Simulation summary

compound  symmetry  method  valley splitting Δ$_{v}$ of the valence band edge at the r²SCAN level [meV]
PbThO$_{3}$  Pm$\bar{3}$m, cubic  r2SCAN with spin-orbit coupling  0.000
LuCuTe$_{2}$  P2/m, monoclinic  r2SCAN with spin-orbit coupling  0.000
elpasolite Cs$_{2}$NaYBr$_{6}$  Fm$\bar{3}$m, cubic  r2SCAN with spin-orbit coupling  0.000
LiSrAs  Pnma, orthorhombic  r2SCAN with spin-orbit coupling  0.000
Hg$_{4}$OF$_{2}$  Fdd2, orthorhombic  r2SCAN with spin-orbit coupling  0.000
CsAsS2  Cc  r2SCAN with spin-orbit coupling  10
ZnSc$_{2}$Se$_{4}$ spinel  -  r2SCAN with spin-orbit coupling  0.000
Cs$_{3}$LiPb$_{4}$  R3m, rhombohedral  r2SCAN with spin-orbit coupling  246
half-Heusler HfPdSn  -  r2SCAN with spin-orbit coupling  0.000
LiAgCu2I4  P-42m  r2SCAN with spin-orbit coupling  0.000
TaTcTe$_{4}$  Pc, monoclinic  r2SCAN with spin-orbit coupling  0.000
MgZnTe$_{2}$  I$\bar{4}$2d, tetragonal  r2SCAN with spin-orbit coupling  0.000
NaPbBiTe$_{3}$  Cm, monoclinic  r2SCAN with spin-orbit coupling  0.000
Sr$_{2}$CaSnSe$_{4}$  P4/mmm, tetragonal  r2SCAN with spin-orbit coupling  0.000